Simulation summary

r2SCAN predicts that Si31Bi(310) surface (I-43m, cubic) has a surface energy γ of 1.5 J/m2.

r2SCAN predicts that ScAu4(301) surface (I4/m, tetragonal) has a surface energy γ of 1.3 J/m2.

r2SCAN predicts that Y2Ir2Cd(101) surface (Immm, orthorhombic) has a surface energy γ of 1.4 J/m2.

r2SCAN gives the (101) surface of ThMg2Ge2 (P4/mmm) a surface energy γ of 1.1 J/m2.